* free-standing (110) film of 10 cation layers cut from zinc blende (F-43m) AlN, Miller indices referred to a 4.4 × 4.4 × 4.4 Å cell, clean surface: r²SCAN on r²SCAN+rVV10 geometries (remark: not checked against measurements) surface energy γ (mean of both faces) 2.55 J/m2, E − E_bulk(wurtzite, P63mc) 476.1 meV per cation, energy of the crystal that it was cut from relative to the bulk wurtzite (P63mc) phase 48.1 meV per cation, magnitude of the vacuum-level step across the film 0.00 eV
* (110) slab in vacuum with 6 cation layers cleaved from bulk α-PbO2-type SnO2 (space group Pbcn), Miller indices referred to a 4.7 × 5.7 × 5.2 Å cell, clean surface: LDA on r²SCAN+rVV10 geometries (remark: not checked against measurements) surface energy γ (mean of both faces) 1.53 J/m2, relative energy with respect to the bulk rutile phase (P42/mnm) 346.3 meV per cation, parent-crystal energy referenced to the bulk P42/mnm rutile phase 36.8 meV per cation, magnitude of the vacuum-level step across the film 0.00 eV
* m-HfO2 (010) slab in vacuum (P21/c, 6 cation layers), 26 Å² surface cell with 2 O chemisorbed on each side of the slab in a peroxide configuration: HSE06 on r²SCAN+rVV10 geometries (remark: not checked against measurements) surface energy γ (mean of both faces, relative to the crystal and free O2 at 0 K) 1.74 J/m2, energy above the monoclinic bulk (space group P21/c), with O2 referenced to the free molecule at 0 K 477.4 meV per cation, adsorption energy per O atom as peroxide, relative to the bare film and O2 (negative if favorable) 0.256 eV, magnitude of the vacuum-level step across the film 0.01 eV, ΔIP vs. bare film (bulk VBM reference, mean of both surfaces) -0.07 eV
* m-Hf0.5Zr0.5O2 (110) slab in vacuum (P21/c, 6 cation layers), interleaved Hf and Zr atomic planes, adsorbate-free: one-shot HSE06 on r²SCAN+rVV10 orbitals and geometries (remark: not checked against measurements) surface energy γ (mean of both faces) 1.43 J/m2, ΔE vs. bulk monoclinic (P21/c) 569.4 meV per cation, bulk energy of the parent phase with respect to monoclinic P21/c bulk 0.1 meV per cation
* a free-standing (-111) film of 5 cation layers cut from monoclinic (P21/c) ZrO2, bare: one-shot HSE06 on r²SCAN+rVV10 orbitals and geometries (remark: not checked against measurements) surface energy γ (mean of both faces) 1.04 J/m2, ΔE vs. bulk monoclinic (P21/c) 289.1 meV per cation
* iridium monosilicide (IrSi) (Pnma, No. 62), (201) surface plane, outer planes as cut: IrSi/IrSi/Ir/Si at depths of 0.0/1.0/1.2/1.6 Å, axes: 5.6 × 3.3 × 6.3 Å: rev-vdW-DF2 (remark: not checked against measurements) surface energy γ 2.49 J/m2
* isolated ZnO(110) slab of 16 cation planes built from the B1 (Fm-3m) phase, clean slab: PBEsol on r²SCAN+rVV10 geometries (remark: not checked against measurements) surface energy γ (mean of both faces) 1.61 J/m2, E − E_bulk(wurtzite, P63mc) 387.2 meV per cation, energy of the crystal that it was cut from relative to the bulk wurtzite (P63mc) phase 226.5 meV per cation, magnitude of the vacuum-level step across the film 0.00 eV
* copper (Cu) (Fm-3m, No. 225), (331) surface plane, non-reconstructed, misoriented from the (111) plane: RPBE on rescaled PBEsol geometries (remark: not checked against measurements) surface energy γ 1.27 J/m2; vs observed: Cu (Fm-3m): mean surface energy 1.65 J/m² (solid-vapor)
* free-standing α-Al2O3(0001) thin film (corundum, R-3c, 8 cation layers), top and bottom surfaces each with 1 O swapped for as many NH per 20 Å², Miller indices of the 4.8 × 4.8 × 13.0 Å cell: r²SCAN+rVV10 (remark: not checked against measurements) surface energy γ (mean of both faces, relative to the crystal and free NH3 and H2O at 0 K) 3.44 J/m2, energy relative to the bulk α (corundum, R-3c) phase and free NH3 and H2O at 0 K 523.7 meV per cation, reaction energy relative to the bare film per O replaced by NH, with NH3 consumed and H2O released (negative if favorable) 1.567 eV
* isolated MgO(110) slab of 16 cation planes built from the B1 (Fm-3m) phase, clean slab: LDA on r²SCAN+rVV10 geometries (remark: not checked against measurements) surface energy γ (mean of both faces) 2.55 J/m2, energy relative to the bulk rock salt (Fm-3m) phase 246.5 meV per cation, magnitude of the vacuum-level step across the film 0.00 eV
* nickel monosilicide (NiSi) (Pnma, No. 62), (101) surface plane, outer planes as cut: Ni/Ni/Si/Si at depths of 0.0/0.1/0.2/0.8 Å, axes: 5.2 × 3.4 × 5.6 Å: r²SCAN+rVV10//rev-vdW-DF2 (remark: not checked against measurements) surface energy γ 2.30 J/m2
* dinickel silicide (Ni2Si) (Pnma, No. 62), (101) surface plane, outer planes as cut: Si/Ni/Ni/Si at depths of 0.0/0.3/1.1/1.4 Å, axes: 5.0 × 3.7 × 7.0 Å: RPBE//rev-vdW-DF2 (remark: not checked against measurements) surface energy γ (at mid-range chemical potentials) 2.01 J/m2
* cobalt monosilicide (CoSi) (P213, No. 198), (310) surface plane, outer planes as cut: Co/Si/Co/Co at depths of 0.0/0.3/0.4/0.5 Å: rev-vdW-DF2 (remark: not checked against measurements) surface energy γ (at mid-range chemical potentials) 2.71 J/m2, surface energy γ (Si-poor limit) 2.60 J/m2, surface energy γ (Si-rich limit) 2.82 J/m2
* cobalt disilicide (CoSi2), (223) surface plane, structure: fluorite (C1), reconstruction: none, vicinal to: (111), terrace termination: full Si-Co-Si layer, edge termination: third lowest in PBEsol energy at mid-range μ, least coordinated atom: Co (CN 4), Si deficiency relative to bulk and terraces: 1 per period: RPBE on rescaled PBEsol geometries (remark: not checked against measurements) surface energy γ (chemical potentials midway between the pure elements' limits) 1.63 J/m2
* free-standing TiO2 in the rutile structure (P42/mnm, (100) slab, thickness = 6 cation layers), 2×2 cell, with 3 × (O replaced by 2 F) on each face per 54 Å² cell: r²SCAN on r²SCAN+rVV10 geometries (remark: not checked against measurements) surface energy γ (mean of both faces, relative to the crystal and free HF and H2O at 0 K) -0.46 J/m2, E_sub per substitution of 2 F for one O on the pristine slab, using HF and producing H2O (negative when energetically favoured) -1.548 eV, magnitude of the vacuum-level step across the film 0.01 eV